Simulation summary

| formula | system | method | restoring force on O(CH₃) at 177.69 fs [eV/Å] |
|---|---|---|---|
| α-cristobalite SiO2(101) with 4.9 OCH3 per nm² | recoil ejection of O(CH3) from the surface, 1.63 nm² cell, 0 K, one simulation of a 7.224 eV kick along the outward normal to the whole O(CH₃) unit, which is anchored by 1 O-Si bond and whose O sits 1.83 Å below the top atom | r²SCAN molecular dynamics | 0.03 |